DFT results

cesium dysprosium cadmium telluride CsDyCdTe3 (Cmcm, no. 63) by HSE06 (remark: 4f levels left out) → theoretical band gap 2.2 eV
LiAgGa2S4 (I-4) by DD-r²SCANH with spin-orbit coupling → theoretical band gap 3.8 eV
CaC2O4 (calcium ethanedioate) (Pmna, no. 53) by DD-r²SCANH → theoretical band gap 8.0 eV
niobium aluminum carbide Nb4AlC2 (Cmcm, no. 63) by r²SCAN+rVV10 → theoretical band gap 0.0 eV
Hg2WO4 (C2/c) by HSE06 → theoretical band gap 2.8 eV
NbO2 (P21/c) by HSE06 → theoretical band gap 1.2 eV [experiment: NbO2 (I41/a): band gap 0.88 eV]
Mg3SeS2 (Cc, no. 9) by HSE06 → theoretical band gap 4.1 eV
ordered InSb0.125As0.875 (F-43m, no. 216) by HSE06 → theoretical band gap 0.1 eV